Within r²SCAN+rVV10, 2H-WSe2 (space group No. 194) is found to have an average phonon frequency of the W atoms of 166 1/cm and an average phonon frequency of the Se atoms of 202 1/cm.